Computed values

formula, space group, case, method, remark, result
Al₂NP, "R3̄m, #166", "(101̄0) face, 5.4 Å thick", PBE, doubtful: it includes the strain energy of another functional's geometry, surface energy per unit area 0.67 J/m^2
titanium nitride (TiN), -, "(110) face, 9.0 Å thick", PBE, -, surface energy per unit area 2.58 J/m^2
Ga2Al2AsSb3, Cm, -, PET-OMat-S (machine-learned potential), -, B0 50 GPa
Ga₅P₂As₃, "R3m, #160", "S(P) defect (site 2 of 2), site fraction 1/8", PET-MAD-S 1.6+D3(BJ) (machine-learned potential), -, energy of substitution -0.14 eV
AuAgIn, R3m, -, PBEsol, -, ΔEf -0.02 eV per atom
HfGeO4, Cmmm, "neutral Hf vacancy, 48-atom cell, from the pure elements", SevenNet-l3i5 (machine-learned potential), -, E_f 15.18 eV
GeBi₂Sb₂Te₇, "P3m1, #156", "Pb(Bi) defect (site 1 of 2), site fraction 1/6", rev-vdW-DF2, -, computed energy gap between occupied and unoccupied states 0.000 eV; computed maximum gap around the Fermi energy 0.212 eV
PbF2, Fm-3m, "(111) surface, 10.2 Å film", PBEsol, -, E_vac − E_VBM 6.58 eV
In₂Ga₄SeS₅, -, 2D form, r2SCAN+D3(BJ)-ATM, doubtful, CBM depth below vacuum 3.95 eV
calcium carbide (CaC₂), "Cmcm, #63", "(001) face, 7.1 Å thick", LDA, -, electronic DOS in a window of about ±0.2 eV centered on the Fermi energy 0.276 states/eV per atom
InGaAlP₃, "P3m1, #156", "(112̄0) face, 4.0 Å thick", LDA, doubtful: it includes the strain energy of another functional's geometry, surface energy per unit area 0.75 J/m^2
VHfZrNbO₈, "I4̄, #82", -, r²SCAN, -, total magnetic moment per atom 0.17 μB per atom
As2FeAlO6, R3m, -, LAK, -, largest atomic spin magnetic moment 4.155 Bohr magnetons
NbMoAs₂, "Imm2, #44", "(100) face, 5.0 Å thick", LDA, -, work function 4.72 eV
Ta3CrTe7Se, -, sheet, r²SCAN, doubtful: it includes the strain energy of another functional's geometry, ΔEf -0.34 eV per atom
PtNi3Si4, R3, "Ge substituting for Si (next to 6 Ni, 1 Pt and 6 Si), 25% Ge", LDA, -, cell parameter a 6.454 Å; c 8.092 Å; mean distance between the dopant and its 13 nearest neighbours 2.658 Å; volume change per atom 2.817 %